First-principles data

1. BaAuO2 (space group #194), N(O) defect, substitution level 1/16: r2SCAN meta-GGA substitution energy 3.84 eV
2. YPd5Al2 (space group #69), Sn(Al) defect, substitution level 1/8: r2SCAN+rVV10 substitution energy 1.40 eV
3. WMo2Se4Te2, As substituting for Se (site 2 of 4) in a sheet, 1 in 12: r2SCAN meta-GGA lattice constant a 3.398 Å, lattice constant b 17.60 Å, height between the outermost atoms 3.571 Å, mean distance from the doped site to its 3 nearest neighbours 2.562 Å, change in area per atom -0.199 %
4. CrB-type MnB, (100) facet, 4.4 Å thick layer: r2SCAN meta-GGA surface energy 3.33 J/m²